DFT-PBEsol run on La2Ni4CuSi3 (space group No. 115), -1.5% (110) biaxial strain, out-of-plane dimension fixed finished: reflectance at 589 nm = 53.72 %, refractive index at 589 nm = 2.559, extinction coefficient at 589 nm = 3.074, refractive index at 193 nm = 1.600, extinction coefficient at 193 nm = 1.994